crystal & case & theory & remark & ΔG$_{ads}$ (harmonic approximation, 200 °C, 10 Pa) [eV] & ΔG$_{ads}$ (harmonic approximation, 300 °C, 10 Pa) [eV] & ΔG$_{ads}$ (harmonic approximation, 400 °C, 10 Pa) [eV] \\
\hline
Mo(PhEt)2 adsorbed on Mo(111) & PhEt: ethylbenzene & optB88-vdW//rev-vdW-DF2 & the same calculation in rev-vdW-DF2 missed its lab check on binding energies; some starts fell apart, so it may be short-lived & -0.90 & -0.62 & -0.34 \\
Ru(0001) with adsorbed BHCl$_{2}$ & - & RPBE//rev-vdW-DF2 & the same calculation in rev-vdW-DF2 missed its lab check on binding energies & 0.21 & 0.47 & 0.73 \\